Simulation summary

| crystal | symmetry | theory | θ_D from elastic constants [K] |
|---|---|---|---|
| Ni8 Pb1 Sn3 Yb4 | P4/mmm | PET-OMat-S (machine-learned potential) | 220.3 |